First-principles data

formula, symmetry, system, theory, remark, result
Lu3Ir2Ge3, Cmcm, "r2SCAN structure, axes a < b < c", HSE06 + Boltzmann transport with a constant mean free path, the same calculation in r2SCAN missed its lab check; the mean Hall coefficient's sign depends on the scattering that is assumed; so anisotropic that a polycrystal's value can lie far from the mean, "low-field Hall coefficient R_0 for H ∥ a at T = 295 K -8.58 ×10⁻¹⁰ m³/C; ordinary Hall coefficient for B ∥ b and ω_cτ ≪ 1 at 295 K (R_H < 0 for electrons) 0.629 ×10⁻¹⁰ m³/C; low-field ordinary Hall coeff. (295 K, B ∥ c, n-type negative) 3.06 ×10⁻¹⁰ m³/C; ordinary ⟨R_H⟩ (295 K, B → 0, orientation average) -1.63 ×10⁻¹⁰ m³/C"
Al2NiSc, Cmcm, "r2SCAN structure, axes a < c < b", r²SCAN + Boltzmann transport with a constant relaxation time, this method missed its lab check on Hall coefficients for a constant mean free path; a component's sign depends on the scattering that is assumed; so anisotropic that a polycrystal's value can lie far from the mean, "low-field Hall coefficient R_0 for H ∥ a at T = 295 K -0.098 ×10⁻¹⁰ m³/C; ordinary Hall coefficient for B ∥ b and ω_cτ ≪ 1 at 295 K (R_H < 0 for electrons) 1.77 ×10⁻¹⁰ m³/C; low-field ordinary Hall coeff. (295 K, B ∥ c, n-type negative) 2.46 ×10⁻¹⁰ m³/C; ordinary ⟨R_H⟩ (295 K, B → 0, orientation average) 1.38 ×10⁻¹⁰ m³/C"
GeNb3S6, "P6_3/mcm, no. 193", r2SCAN structure, r²SCAN + Boltzmann transport with a constant relaxation time, this method missed its lab check on Hall coefficients for a constant mean free path; so anisotropic that a polycrystal's value can lie far from the mean, "low-field Hall coefficient R_0 for H ∥ a at T = 295 K 7.31 ×10⁻¹⁰ m³/C; low-field ordinary Hall coeff. (295 K, B ∥ c, n-type negative) 13.0 ×10⁻¹⁰ m³/C; ordinary ⟨R_H⟩ (295 K, B → 0, orientation average) 9.22 ×10⁻¹⁰ m³/C"
BaRh2Ge2, "I4/mmm, no. 139", r2SCAN structure, LAK + Boltzmann transport with a constant relaxation time, the same calculation in r2SCAN missed its lab check on Hall coefficients for a constant mean free path; the mean Hall coefficient's sign depends on the scattering that is assumed, "low-field Hall coefficient R_0 for H ∥ a at T = 295 K 11.2 ×10⁻¹⁰ m³/C; low-field ordinary Hall coeff. (295 K, B ∥ c, n-type negative) -11.5 ×10⁻¹⁰ m³/C; ordinary ⟨R_H⟩ (295 K, B → 0, orientation average) 3.60 ×10⁻¹⁰ m³/C"
Li3Au, "Fm-3m, no. 225", r2SCAN structure, PBEsol + Boltzmann transport with a constant relaxation time, the same calculation in r2SCAN missed its lab check on Hall coefficients for a constant mean free path; the lattice has imaginary phonons at 295 K in one or more functionals; the mean Hall coefficient's sign depends on the scattering that is assumed, "295 K ordinary Hall coeff. (low field, − for electrons, + for holes) 0.811 ×10⁻¹⁰ m³/C"
D022 Al3Ti, -, r2SCAN structure, HSE06 + Boltzmann transport with a constant relaxation time, the same calculation in r2SCAN missed its lab check on Hall coefficients for a constant mean free path; a component's sign depends on the scattering that is assumed, "low-field Hall coefficient R_0 for H ∥ a at T = 295 K -0.402 ×10⁻¹⁰ m³/C; low-field ordinary Hall coeff. (295 K, B ∥ c, n-type negative) 1.63 ×10⁻¹⁰ m³/C; ordinary ⟨R_H⟩ (295 K, B → 0, orientation average) 0.276 ×10⁻¹⁰ m³/C"
Ir3Si, "I4/mcm, no. 140", r2SCAN structure, r²SCAN with spin–orbit coupling + Boltzmann transport with a constant mean free path, the same calculation in r2SCAN missed its lab check; the mean Hall coefficient's sign depends on the scattering that is assumed, "low-field Hall coefficient R_0 for H ∥ a at T = 295 K 1.56 ×10⁻¹⁰ m³/C; low-field ordinary Hall coeff. (295 K, B ∥ c, n-type negative) 3.43 ×10⁻¹⁰ m³/C; ordinary ⟨R_H⟩ (295 K, B → 0, orientation average) 2.18 ×10⁻¹⁰ m³/C"
Pd3B, "Pnma, no. 62", "r2SCAN structure, axes c < a < b", r²SCAN + Boltzmann transport with a constant relaxation time, this method missed its lab check on Hall coefficients for a constant mean free path, "low-field Hall coefficient R_0 for H ∥ a at T = 295 K 0.642 ×10⁻¹⁰ m³/C; ordinary Hall coefficient for B ∥ b and ω_cτ ≪ 1 at 295 K (R_H < 0 for electrons) 0.542 ×10⁻¹⁰ m³/C; low-field ordinary Hall coeff. (295 K, B ∥ c, n-type negative) -4.62 ×10⁻¹⁰ m³/C; ordinary ⟨R_H⟩ (295 K, B → 0, orientation average) -1.15 ×10⁻¹⁰ m³/C"
Hf3Ni2Si3, "Cmcm, no. 63", "r2SCAN structure, axes a < b < c", r²SCAN with spin–orbit coupling + Boltzmann transport with a constant mean free path, the same calculation in r2SCAN missed its lab check, "low-field Hall coefficient R_0 for H ∥ a at T = 295 K -0.985 ×10⁻¹⁰ m³/C; ordinary Hall coefficient for B ∥ b and ω_cτ ≪ 1 at 295 K (R_H < 0 for electrons) 1.40 ×10⁻¹⁰ m³/C; low-field ordinary Hall coeff. (295 K, B ∥ c, n-type negative) 6.28 ×10⁻¹⁰ m³/C; ordinary ⟨R_H⟩ (295 K, B → 0, orientation average) 2.23 ×10⁻¹⁰ m³/C"
Ni2HfGa, "Fm-3m, no. 225", r2SCAN structure, r²SCAN with spin–orbit coupling + Boltzmann transport with a constant mean free path, the same calculation in r2SCAN missed its lab check; the mean Hall coefficient's sign depends on the scattering that is assumed, "295 K ordinary Hall coeff. (low field, − for electrons, + for holes) -0.209 ×10⁻¹⁰ m³/C"
Hg, "P6/mmm, no. 191", r2SCAN structure, HSE06 + Boltzmann transport with a constant mean free path, the same calculation in r2SCAN missed its lab check; the lattice has imaginary phonons at 295 K in one or more functionals, "low-field Hall coefficient R_0 for H ∥ a at T = 295 K -11.2 ×10⁻¹⁰ m³/C; low-field ordinary Hall coeff. (295 K, B ∥ c, n-type negative) -9.06 ×10⁻¹⁰ m³/C; ordinary ⟨R_H⟩ (295 K, B → 0, orientation average) -10.5 ×10⁻¹⁰ m³/C"
HfTe3, "P2_1/m, no. 11", "r2SCAN structure, axes b < a < c", r²SCAN + Boltzmann transport with a constant relaxation time, "this method missed its lab check on Hall coefficients for a constant mean free path; without dispersion, so weakly bound layers or chains may lie too far apart; so anisotropic that a polycrystal's value can lie far from the mean; numerically unsure, as it hardly conducts in one direction", "ordinary ⟨R_H⟩ (295 K, B → 0, orientation average) -8.37 ×10⁻¹⁰ m³/C"
ScRuGe, P-62m, r2SCAN structure, HSE06 + Boltzmann transport with a constant relaxation time, "the same calculation in r2SCAN missed its lab check on Hall coefficients for a constant mean free path; the mean Hall coefficient's sign depends on the scattering that is assumed; so anisotropic that a polycrystal's value can lie far from the mean; numerically unsure, as it hardly conducts in one direction", "low-field Hall coefficient R_0 for H ∥ a at T = 295 K 2.85 ×10⁻¹⁰ m³/C; low-field ordinary Hall coeff. (295 K, B ∥ c, n-type negative) 69.0 ×10⁻¹⁰ m³/C; ordinary ⟨R_H⟩ (295 K, B → 0, orientation average) 24.9 ×10⁻¹⁰ m³/C"
L21 AgAuZn2, -, -, r²SCAN + Boltzmann transport with electron-phonon scattering, this method missed its lab check on Hall coefficients for a constant mean free path, "295 K ordinary Hall coeff. (low field, − for electrons, + for holes) 0.572 ×10⁻¹⁰ m³/C; phonon-limited Hall mobility μ_H at 295 K 8.8 cm² V⁻¹ s⁻¹"
half-Heusler MgNiBi, -, r2SCAN structure, LAK + Boltzmann transport with a constant relaxation time, the same calculation in r2SCAN missed its lab check on Hall coefficients for a constant mean free path, "295 K ordinary Hall coeff. (low field, − for electrons, + for holes) 1.78 ×10⁻¹⁰ m³/C"
V2C, Pbcn, "r2SCAN structure, axes a < c < b", r²SCAN + Boltzmann transport with a constant mean free path, this method missed its lab check, "low-field Hall coefficient R_0 for H ∥ a at T = 295 K 8.29 ×10⁻¹⁰ m³/C; ordinary Hall coefficient for B ∥ b and ω_cτ ≪ 1 at 295 K (R_H < 0 for electrons) 2.06 ×10⁻¹⁰ m³/C; low-field ordinary Hall coeff. (295 K, B ∥ c, n-type negative) 5.01 ×10⁻¹⁰ m³/C; ordinary ⟨R_H⟩ (295 K, B → 0, orientation average) 5.12 ×10⁻¹⁰ m³/C"
Sc3Rh5B2, "P4/mbm, no. 127", r2SCAN structure, r²SCAN with spin–orbit coupling + Boltzmann transport with a constant mean free path, the same calculation in r2SCAN missed its lab check; so anisotropic that a polycrystal's value can lie far from the mean, "low-field Hall coefficient R_0 for H ∥ a at T = 295 K 6.59 ×10⁻¹⁰ m³/C; low-field ordinary Hall coeff. (295 K, B ∥ c, n-type negative) 16.7 ×10⁻¹⁰ m³/C; ordinary ⟨R_H⟩ (295 K, B → 0, orientation average) 9.98 ×10⁻¹⁰ m³/C"
BaPd2P4, "I4/mmm, no. 139", r2SCAN structure, PBEsol + Boltzmann transport with a constant relaxation time, the same calculation in r2SCAN missed its lab check on Hall coefficients for a constant mean free path, "low-field Hall coefficient R_0 for H ∥ a at T = 295 K 1.31 ×10⁻¹⁰ m³/C; low-field ordinary Hall coeff. (295 K, B ∥ c, n-type negative) 10.6 ×10⁻¹⁰ m³/C; ordinary ⟨R_H⟩ (295 K, B → 0, orientation average) 4.42 ×10⁻¹⁰ m³/C"
IrSn2, "Fm-3m, no. 225", r2SCAN structure, PBEsol + Boltzmann transport with a constant relaxation time, the same calculation in r2SCAN missed its lab check on Hall coefficients for a constant mean free path, "295 K ordinary Hall coeff. (low field, − for electrons, + for holes) 3.64 ×10⁻¹⁰ m³/C"
YPd5Al2, "I4/mmm, no. 139", r2SCAN structure, r²SCAN + Boltzmann transport with a constant relaxation time, this method missed its lab check on Hall coefficients for a constant mean free path; the mean Hall coefficient's sign depends on the scattering that is assumed; so anisotropic that a polycrystal's value can lie far from the mean, "low-field Hall coefficient R_0 for H ∥ a at T = 295 K -5.59 ×10⁻¹⁰ m³/C; low-field ordinary Hall coeff. (295 K, B ∥ c, n-type negative) 0.786 ×10⁻¹⁰ m³/C; ordinary ⟨R_H⟩ (295 K, B → 0, orientation average) -3.47 ×10⁻¹⁰ m³/C"
rock-salt ZrAs, -, r2SCAN structure, PBEsol + Boltzmann transport with a constant mean free path, the same calculation in r2SCAN missed its lab check; the lattice has imaginary phonons at 295 K in one or more functionals, "295 K ordinary Hall coeff. (low field, − for electrons, + for holes) -1.77 ×10⁻¹⁰ m³/C"
ScPtIn, "P-62m, no. 189", r2SCAN structure, r²SCAN with spin–orbit coupling + Boltzmann transport with a constant relaxation time, the same calculation in r2SCAN missed its lab check on Hall coefficients for a constant mean free path; so anisotropic that a polycrystal's value can lie far from the mean, "low-field Hall coefficient R_0 for H ∥ a at T = 295 K 1.86 ×10⁻¹⁰ m³/C; low-field ordinary Hall coeff. (295 K, B ∥ c, n-type negative) 16.4 ×10⁻¹⁰ m³/C; ordinary ⟨R_H⟩ (295 K, B → 0, orientation average) 6.72 ×10⁻¹⁰ m³/C"
AlB2-type VB2, P6/mmm, r2SCAN structure, LAK + Boltzmann transport with a constant relaxation time, the same calculation in r2SCAN missed its lab check on Hall coefficients for a constant mean free path, "low-field Hall coefficient R_0 for H ∥ a at T = 295 K -1.12 ×10⁻¹⁰ m³/C; low-field ordinary Hall coeff. (295 K, B ∥ c, n-type negative) -1.09 ×10⁻¹⁰ m³/C; ordinary ⟨R_H⟩ (295 K, B → 0, orientation average) -1.11 ×10⁻¹⁰ m³/C"
SrNi2Ge2, "I4/mmm, no. 139", r2SCAN structure, r²SCAN + Boltzmann transport with a constant relaxation time, this method missed its lab check on Hall coefficients for a constant mean free path, "low-field Hall coefficient R_0 for H ∥ a at T = 295 K 1.81 ×10⁻¹⁰ m³/C; low-field ordinary Hall coeff. (295 K, B ∥ c, n-type negative) 0.308 ×10⁻¹⁰ m³/C; ordinary ⟨R_H⟩ (295 K, B → 0, orientation average) 1.31 ×10⁻¹⁰ m³/C"
Mg2Ir5SiB2, "P4/mbm, no. 127", r2SCAN structure, LAK + Boltzmann transport with a constant mean free path, the same calculation in r2SCAN missed its lab check; the mean Hall coefficient's sign depends on the scattering that is assumed; so anisotropic that a polycrystal's value can lie far from the mean, "low-field Hall coefficient R_0 for H ∥ a at T = 295 K 4.14 ×10⁻¹⁰ m³/C; low-field ordinary Hall coeff. (295 K, B ∥ c, n-type negative) -9.88 ×10⁻¹⁰ m³/C; ordinary ⟨R_H⟩ (295 K, B → 0, orientation average) -0.533 ×10⁻¹⁰ m³/C"
CaPdCd2, "Pnma, no. 62", "r2SCAN structure, axes c < a < b", HSE06 + Boltzmann transport with a constant mean free path, the same calculation in r2SCAN missed its lab check; the mean Hall coefficient's sign depends on the scattering that is assumed, "low-field Hall coefficient R_0 for H ∥ a at T = 295 K -0.010 ×10⁻¹⁰ m³/C; ordinary Hall coefficient for B ∥ b and ω_cτ ≪ 1 at 295 K (R_H < 0 for electrons) -0.195 ×10⁻¹⁰ m³/C; low-field ordinary Hall coeff. (295 K, B ∥ c, n-type negative) 3.83 ×10⁻¹⁰ m³/C; ordinary ⟨R_H⟩ (295 K, B → 0, orientation average) 1.21 ×10⁻¹⁰ m³/C"
ScRh3C, "Pm-3m, no. 221", r2SCAN structure, PBEsol + Boltzmann transport with a constant mean free path, "the same calculation in r2SCAN missed its lab check; its Fermi surface is small, so slight doping could change this greatly", "295 K ordinary Hall coeff. (low field, − for electrons, + for holes) 19.4 ×10⁻¹⁰ m³/C"
CaGaN, "P4/nmm, no. 129", r2SCAN structure, r²SCAN + Boltzmann transport with a constant mean free path, this method missed its lab check; so anisotropic that a polycrystal's value can lie far from the mean, "low-field Hall coefficient R_0 for H ∥ a at T = 295 K -8.61 ×10⁻¹⁰ m³/C; low-field ordinary Hall coeff. (295 K, B ∥ c, n-type negative) -1.37 ×10⁻¹⁰ m³/C; ordinary ⟨R_H⟩ (295 K, B → 0, orientation average) -6.20 ×10⁻¹⁰ m³/C"
HfWSi, Pnma, "r2SCAN structure, axes b < a < c", HSE06 + Boltzmann transport with a constant relaxation time, the same calculation in r2SCAN missed its lab check on Hall coefficients for a constant mean free path; a component's sign depends on the scattering that is assumed, "low-field Hall coefficient R_0 for H ∥ a at T = 295 K -1.39 ×10⁻¹⁰ m³/C; ordinary Hall coefficient for B ∥ b and ω_cτ ≪ 1 at 295 K (R_H < 0 for electrons) -6.93 ×10⁻¹⁰ m³/C; low-field ordinary Hall coeff. (295 K, B ∥ c, n-type negative) 1.48 ×10⁻¹⁰ m³/C; ordinary ⟨R_H⟩ (295 K, B → 0, orientation average) -2.28 ×10⁻¹⁰ m³/C"
SrPd2Bi2, "P2_1/m, no. 11", "r2SCAN structure, axes b < a < c", LAK + Boltzmann transport with a constant relaxation time, "the same calculation in r2SCAN missed its lab check on Hall coefficients for a constant mean free path; without dispersion, so weakly bound layers or chains may lie too far apart; a component's sign depends on the scattering that is assumed; so anisotropic that a polycrystal's value can lie far from the mean", "ordinary ⟨R_H⟩ (295 K, B → 0, orientation average) 3.71 ×10⁻¹⁰ m³/C"
Sc3SnB, "Pm-3m, no. 221", r2SCAN structure, PBEsol + Boltzmann transport with a constant relaxation time, the same calculation in r2SCAN missed its lab check on Hall coefficients for a constant mean free path; the mean Hall coefficient's sign depends on the scattering that is assumed, "295 K ordinary Hall coeff. (low field, − for electrons, + for holes) -19.8 ×10⁻¹⁰ m³/C"
LaBi, Fm-3m, r2SCAN structure, r²SCAN + Boltzmann transport with a constant mean free path, "this method missed its lab check; without dispersion, so weakly bound layers or chains may lie too far apart; its Fermi surface is small, so slight doping could change this greatly; the mean Hall coefficient's sign depends on the scattering that is assumed; the bands' parts of the mean Hall coefficient nearly cancel, so unequal scattering could change even its sign", "295 K ordinary Hall coeff. (low field, − for electrons, + for holes) -81.2 ×10⁻¹⁰ m³/C"